* Nb on Ta's site in amorphous Ru37Ta37N26, mean over sites: r2SCAN (remark: not checked against measurements; a learned potential made the glass; only 2 sites gave a value; sites were chosen for an easy hop of the host's atom) vacancy binding energy, Eb, with a neighbouring Ta vacancy (positive if attractive) -0.06 eV, barrier to jump into a neighbouring Ta vacancy 1.41 eV, Q − Q_self for the vacancy hop, with Ta as the self-diffusing atom (barrier difference less binding) -0.03 eV
* substitutional lanthanum on an tantalum site in a-Ta₃₉Al₁₄N₄₇, mean value over the sites sampled: PBEsol on r2SCAN geometries (remark: not checked against measurements; a learned potential made the glass; only 2 sites gave a value; sites were chosen for an easy hop of the host's atom) vacancy binding energy, Eb, with a neighbouring Ta vacancy (positive if attractive) 0.51 eV, Q − Q_self for the vacancy hop, with Ta as the self-diffusing atom (barrier difference less binding) -0.89 eV